rhombohedral CdSnF6 [R-3], free carriers (electrons)
functional: r2SCAN with spin–orbit coupling
Seebeck coefficient at 300 K (doping 1e+18 per cm³): -412 μV/K
Seebeck coefficient at 300 K (doping 1e+19 per cm³): -220 μV/K
Seebeck coefficient at 300 K (doping 1e+20 per cm³): -72 μV/K

3R-copper aluminum oxide, hole carriers
functional: HSE06 with spin–orbit coupling
Seebeck coefficient at 300 K (doping 1e+18 per cm³): 804 μV/K
Seebeck coefficient at 300 K (doping 1e+19 per cm³): 606 μV/K
Seebeck coefficient at 300 K (doping 1e+20 per cm³): 408 μV/K
Seebeck coefficient at 300 K (doping 1e+21 per cm³): 213 μV/K

BaY2S4 [Pnma], holes
functional: r2SCAN with spin–orbit coupling
Seebeck coefficient at 300 K (doping 1e+18 per cm³): 515 μV/K
Seebeck coefficient at 300 K (doping 1e+19 per cm³): 318 μV/K
Seebeck coefficient at 300 K (doping 1e+20 per cm³): 139 μV/K
Seebeck coefficient at 300 K (doping 1e+21 per cm³): 44 μV/K

monoclinic InGa2Sb3 [Cc], hole carriers
functional: r2SCAN with spin–orbit coupling
remark: The undoped crystal's own electrons and holes change the coefficient by 10 μV/K or more up to 10¹⁸ per cm³ at 300 K, up to 10¹⁹ at 600 K and up to 10¹⁹ at 900 K, and the second set's often at heavier doping and lower temperature too. Those values, of which some even have their sign reversed, hang on the gap, and on giving electrons and holes the same relaxation time. r2SCAN usually makes a gap too narrow. HSE06 gives these bands a gap of 0.40 eV
Seebeck coefficient at 300 K (doping 1e+18 per cm³): 336 μV/K
Seebeck coefficient at 300 K (doping 1e+19 per cm³): 202 μV/K
Seebeck coefficient at 300 K (doping 1e+20 per cm³): 67 μV/K

SrInF5 [C2/c], holes
functional: r2SCAN with spin–orbit coupling
remark: The holes are so heavy that they may hop rather than move in bands, which the calculation assumes
Seebeck coefficient at 300 K (doping 1e+18 per cm³): 810 μV/K
Seebeck coefficient at 300 K (doping 1e+19 per cm³): 612 μV/K
Seebeck coefficient at 300 K (doping 1e+20 per cm³): 414 μV/K
Seebeck coefficient at 300 K (doping 1e+21 per cm³): 224 μV/K

monoclinic antimony trisulfide [P2_1/c], hole carriers
functional: r2SCAN with spin–orbit coupling
Seebeck coefficient at 300 K (doping 1e+18 per cm³): 592 μV/K
Seebeck coefficient at 300 K (doping 1e+19 per cm³): 395 μV/K
Seebeck coefficient at 300 K (doping 1e+20 per cm³): 208 μV/K
Seebeck coefficient at 300 K (doping 1e+21 per cm³): 65 μV/K

monoclinic Ba(C2H2O4)(C2O4)·2H2O [C2/c], hole carriers
functional: r2SCAN with spin–orbit coupling
remark: The holes are so heavy that they may hop rather than move in bands, which the calculation assumes
Seebeck coefficient at 300 K (doping 1e+18 per cm³): 780 μV/K
Seebeck coefficient at 300 K (doping 1e+19 per cm³): 582 μV/K
Seebeck coefficient at 300 K (doping 1e+20 per cm³): 383 μV/K
Seebeck coefficient at 300 K (doping 1e+21 per cm³): 181 μV/K

monoclinic samarium metaborate [C2/c], free carriers (electrons)
functional: r2SCAN with spin–orbit coupling
Seebeck coefficient at 300 K (doping 1e+18 per cm³): -709 μV/K
Seebeck coefficient at 300 K (doping 1e+19 per cm³): -511 μV/K
Seebeck coefficient at 300 K (doping 1e+20 per cm³): -313 μV/K
Seebeck coefficient at 300 K (doping 1e+21 per cm³): -124 μV/K

hexagonal diamond Si [P63/mmc], electrons
functional: r2SCAN with spin–orbit coupling
remark: The undoped crystal's own electrons and holes change the coefficient by 10 μV/K or more up to 10¹⁸ per cm³ at 600 K and up to 10¹⁹ at 900 K, and the second set's often at heavier doping and lower temperature too. Those values hang on the gap, and on giving electrons and holes the same relaxation time. r2SCAN usually makes a gap too narrow. HSE06 gives these bands a gap of 0.95 eV
Seebeck coefficient at 300 K (doping 1e+18 per cm³): -502 μV/K
Seebeck coefficient at 300 K (doping 1e+19 per cm³): -306 μV/K
Seebeck coefficient at 300 K (doping 1e+20 per cm³): -132 μV/K
Seebeck coefficient at 300 K (doping 1e+21 per cm³): -55 μV/K

zinc-blende aluminum phosphide [F-43m], free carriers (electrons)
functional: HSE06 with spin–orbit coupling
Seebeck coefficient at 300 K (doping 1e+18 per cm³): -455 μV/K
Seebeck coefficient at 300 K (doping 1e+19 per cm³): -261 μV/K
Seebeck coefficient at 300 K (doping 1e+20 per cm³): -97 μV/K
Seebeck coefficient at 300 K (doping 1e+21 per cm³): -27 μV/K

Na2H4Te2O7 [P-1], holes
functional: HSE06 with spin–orbit coupling
Seebeck coefficient at 300 K (doping 1e+18 per cm³): 710 μV/K
Seebeck coefficient at 300 K (doping 1e+19 per cm³): 512 μV/K
Seebeck coefficient at 300 K (doping 1e+20 per cm³): 315 μV/K
Seebeck coefficient at 300 K (doping 1e+21 per cm³): 121 μV/K

monoclinic SrTeO3·H2O [P2_1/c], free carriers (electrons)
functional: r2SCAN with spin–orbit coupling
Seebeck coefficient at 300 K (doping 1e+18 per cm³): -586 μV/K
Seebeck coefficient at 300 K (doping 1e+19 per cm³): -388 μV/K
Seebeck coefficient at 300 K (doping 1e+20 per cm³): -202 μV/K
Seebeck coefficient at 300 K (doping 1e+21 per cm³): -74 μV/K

Y3NbO7 [C2221], holes
functional: HSE06 with spin–orbit coupling
Seebeck coefficient at 300 K (doping 1e+18 per cm³): 584 μV/K
Seebeck coefficient at 300 K (doping 1e+19 per cm³): 386 μV/K
Seebeck coefficient at 300 K (doping 1e+20 per cm³): 198 μV/K
Seebeck coefficient at 300 K (doping 1e+21 per cm³): 74 μV/K

SrGeO4H2 [I-42d], electrons
functional: r2SCAN with spin–orbit coupling
Seebeck coefficient at 300 K (doping 1e+18 per cm³): -385 μV/K
Seebeck coefficient at 300 K (doping 1e+19 per cm³): -196 μV/K
Seebeck coefficient at 300 K (doping 1e+20 per cm³): -60 μV/K

tetragonal BaAu2S2 [I4_1/amd], hole carriers
functional: r2SCAN with spin–orbit coupling
Seebeck coefficient at 300 K (doping 1e+18 per cm³): 592 μV/K
Seebeck coefficient at 300 K (doping 1e+19 per cm³): 395 μV/K
Seebeck coefficient at 300 K (doping 1e+20 per cm³): 208 μV/K
Seebeck coefficient at 300 K (doping 1e+21 per cm³): 53 μV/K

C10H18CaO5 [P-1], holes
functional: r2SCAN with spin–orbit coupling
remark: The holes are so heavy that they may hop rather than move in bands, which the calculation assumes
Seebeck coefficient at 300 K (doping 1e+18 per cm³): 834 μV/K
Seebeck coefficient at 300 K (doping 1e+19 per cm³): 636 μV/K
Seebeck coefficient at 300 K (doping 1e+20 per cm³): 438 μV/K
Seebeck coefficient at 300 K (doping 1e+21 per cm³): 243 μV/K